First-principles data

With RPBE on r2SCAN+rVV10 geometries, we obtain for a polar orthorhombic Hf0.5Zr0.5O2(001) thin film (space group Pca2_1) with iridium (001) top and bottom electrodes shorted together (film thickness 8 cation planes, chemically ordered alloy, face-centered cubic iridium strained in-plane to match the film, atomically sharp interfaces, single-domain state, P measured from cubic fluorite) (remark: the same calculation in r2SCAN+rVV10 missed its lab check; the electrode is strained by up to 7.4%; an electrode reconstructed; includes any change in the interface's bonding) an n-type SBH difference between polarization states (away from minus toward the electrode) of -0.80 eV.

Calculations on a shorted capacitor of wurtzite AlN (0001) between Ag(001) electrodes (8 cation planes thick, fcc Ag strained to fit the film, abrupt single-domain model) with RPBE on r2SCAN+rVV10 geometries (remark: the same calculation in r2SCAN+rVV10 missed its lab check; the electrode is strained by up to 7.0%; an electrode reconstructed; includes any change in the interface's bonding) yield an n-type SBH difference between polarization states (away from minus toward the electrode) of 1.40 eV.